1. MoSi2-type FeAl2 [I4/mmm]: r2SCAN bulk modulus B_0 126 GPa